{"compound": "cubic indium phosphide", "space_group": "F-43m", "system": "Cu interstitial at the perfect screw dislocation, Burgers vector 1/2⟨110⟩, line along ⟨110⟩, core structure: glide set, reconstructed with a double period, one defect per 16.7 Å of line", "method": "r²SCAN", "distance from Cu to its nearest atom (at the core, charge +1) [Å]": 2.18, "Löwdin charge of Cu (at the core, charge +1) [e]": 0.69, "distance of its best site from the core's centre (charge +1) [Å]": 0.4, "excess Voronoi volume of its best site in the clean core (charge +1) [%]": 1.5}